Crystal  Symmetry  System  Theory  Remark  Result
NbAu2  P6/mmm, No. 191  Re on the Au site, 8.33% Re substitution  mBEEF  -  density of states within about 0.4 eV of the Fermi energy 0.491 states/eV per atom
TiCo  Pm-3m, No. 221  Ir on the Co site, 1 of 16 replaced  GAM  -  density of states within about 0.4 eV of the Fermi energy 0.959 states/eV per atom; spin polarisation near the Fermi level 36.47 %; M_tot per cell 14.25 μ_B; largest on-site spin moment 1.208 μ_B
MoCu5  P4/mmm, No. 123  Au on the Cu site (site 2 of 3), 1 of 45 replaced  SG4  doubtful  density of states within about 0.4 eV of the Fermi energy 0.478 states/eV per atom
Nb6WRh  Pm-3, No. 200  Mo on the W site, 1 of 4 replaced  HISS  -  density of states within about 0.4 eV of the Fermi energy 0.682 states/eV per atom
Sr2ScPd7P3  I-4m2  neutral P vacancy (5-fold site), 26-atom cell  DFT-PBEsol  -  density of states within about 0.4 eV of the Fermi energy 0.416 states/eV per atom
Ta3Mo  P-1, No. 2  -  DFT-PBEsol  -  density of states within about 0.4 eV of the Fermi energy 1.035 states/eV per atom
Ta2W3Mo2  C2/m  neutral Mo-on-W antisite (8-fold site), 28-atom cell  DFT-PBEsol  -  density of states within about 0.4 eV of the Fermi energy 0.543 states/eV per atom
Sn3Ge2  I-4m2, No. 119  neutral antisite Ge on the Sn sublattice (site 2 of 3), 30-atom simulation cell  DFT-PBEsol  -  density of states within about 0.4 eV of the Fermi energy 0.102 states/eV per atom
ScAgZn2  Fm-3m, No. 225  Hf on the Sc site, 1 of 8 replaced  DFT-r2SCAN  -  density of states within about 0.4 eV of the Fermi energy 0.341 states/eV per atom
Y2Pt4NiGa3  C222  -  r2SCAN+SOC  -  density of states within about 0.4 eV of the Fermi energy 0.517 states/eV per atom
NbSn3S7Se  P3m1, No. 156  Te on the Se site, 1 of 4 replaced  DFT-r2SCAN  -  density of states within about 0.4 eV of the Fermi energy 0.193 states/eV per atom
NbWSi3C5  P3m1  neutral C vacancy (site 3 of 5), 40-atom cell  DFT-r2SCAN  -  density of states within about 0.4 eV of the Fermi energy 0.317 states/eV per atom